| crystal | system | theory | remark | result |
|---|---|---|---|---|
| methylated amorphous SiO2 (a model of SiOCH), with 2.8 Si-CH3 and 1.4 OH per nm² | reaction O-[C3H9Si]* + HfCl4 → O-HfCl3* + [C3H9Si]Cl at a full inhibitor layer of (dimethylamino)trimethylsilane (bound by SiMe3(NMe2) + H* → SiC3H9* + C2H7N; 0.7 per nm²), 1.45 nm² cell | ωB97M-V//r2SCAN+rVV10 | not checked against measurements; one patch of a glass that a learned potential made; the slab may have a lower form | transition-state energy (relative to the separated reactants) 0.76 eV; activation barrier (from the adsorbed state) 1.26 eV; reaction energy (from the separated reactants to the adsorbed products) -0.60 eV; reaction energy (from the separated reactants to the separated products) 0.00 eV |
| a-HfO2 (6.7 OH/nm²) | reaction [C5H7O2]* + HfCp(NMe2)3 → NMe2* + [C5H7O2]Hf(C5H5)(NMe2)2* (HfCp(NMe2)3 = (cyclopentadienyl)tris(dimethylamido)hafnium) at a full inhibitor layer of acetylacetone (enol) (bound by Hacac + OH* → C5H7O2* + H2O; 3.3 per nm²), less one molecule per cell,, A = 1.19 nm² per cell | ωB97M-V//r2SCAN+rVV10 | not checked against measurements; a higher saddle may lie on the way; from a constrained structure, not a true saddle; one patch of a glass that a learned potential made | transition-state energy (relative to the separated reactants) 1.76 eV; activation barrier (from the adsorbed state) 2.59 eV |
| bare W(110) | reaction [C4H10O3P]H* + HfCp(NMe2)3 → [C4H10O3P]Hf(C5H5)(NMe2)2* + HNMe2 (HfCp(NMe2)3 = (cyclopentadienyl)tris(dimethylamido)hafnium) at a full inhibitor layer of butylphosphonic acid (bound by BuPO3H2 → PC4H10O3* + ½ H2; 5.4 per nm²), less one molecule per cell,, 1.48 nm² cell | rev-vdW-DF2//r2SCAN+rVV10 | not checked against measurements; a higher saddle may lie on the way; an unconfirmed saddle; the reference layer relaxed to a lower form | transition-state energy (relative to the separated reactants) 1.09 eV; activation barrier (from the adsorbed state) 1.59 eV |
| a-Al2O3 (7.2 OH/nm²) | reaction O-H* + MoCl5 → O-MoCl4* + HCl at a full inhibitor layer of trichloro(propyl)silane (bound by Si(nPr)Cl3 + H* → SiC3H7Cl2* + HCl; 2.7 per nm²), A = 1.11 nm² per cell | rev-vdW-DF2//r2SCAN+rVV10 | not checked against measurements; one patch of a glass that a learned potential made; the slab has a lower form | transition-state energy (relative to the separated reactants) 0.72 eV; activation barrier (from the adsorbed state) 1.44 eV; shift of the transition-state energy by the inhibitor (inhibited less uninhibited surface, each at its best site) 1.74 eV; reaction energy (from the separated reactants to the adsorbed products) 0.16 eV; reaction energy (from the separated reactants to the separated products) -0.12 eV |
| Ru (0001), bare | reaction HfCl4 → HfCl3* + Cl* at a full inhibitor layer of bis(dimethylamino)dimethylsilane (bound by SiMe2(NMe2)2 → SiC6H17N2* + ½ H2; 1.9 per nm²), less one molecule per cell,, A = 1.57 nm² per cell | r2SCAN+rVV10 | not checked against measurements | transition-state energy (relative to the separated reactants) -2.94 eV; activation barrier (from the adsorbed state) 0.23 eV; shift of the transition-state energy by the inhibitor (inhibited less uninhibited surface, each at its best site) -0.12 eV; reaction energy (from the separated reactants to the adsorbed products) -2.93 eV |
| amorphous Si3N4 with 4.3 NH2 and 4.3 NH per nm² | reaction N-[C2H6ClSi]* + Hf(NMe2)4 → N-Hf(NMe2)3* + [C2H6ClSi]NMe2 (Hf(NMe2)4 = tetrakis(dimethylamido)hafnium) at a full inhibitor layer of dichlorodimethylsilane (bound by SiMe2Cl2 + H* → SiC2H6Cl* + HCl; 2.6 per nm²), less one molecule per cell,, 1.16 nm² cell | ωB97M-V//r2SCAN+rVV10 | not checked against measurements; a higher saddle may lie on the way; an unconfirmed saddle; its edge-sharing tetrahedra may be unusually reactive; one patch of a glass that a learned potential made; the slab has a lower form | transition-state energy (relative to the separated reactants) 1.82 eV; activation barrier (from the adsorbed state) 2.84 eV |